r2SCAN predicts that Co4Ni intermetallic in No. 71 has a density of states within about 0.2 eV of the Fermi energy of 0.865 states/eV per atom, a spin polarisation in the vicinity of the Fermi level of -69.97 % and a max. atomic spin moment ms of 1.893 μ_B. PBEsol predicts that the (001) face of Nb5Ru6Pt intermetallic in No. 71 (t_film = 19.0 Å) has a density of states within about 0.2 eV of the Fermi energy of 0.713 states/eV per atom. PBEsol predicts that a slab model of the (111) surface of titanium aluminum carbide (Ti6Al2C) (film thickness ~14 Å, plane indexed on the ordered lattice) has a density of states within about 0.2 eV of the Fermi energy of 1.275 states/eV per atom, a spin polarisation in the vicinity of the Fermi level of 17.97 % and a max. atomic spin moment ms of 0.297 μ_B. vdW-DF3-opt2 gives ScZr2Ni2 intermetallic in No. 127 a density of states within about 0.2 eV of the Fermi energy of 1.002 states/eV per atom.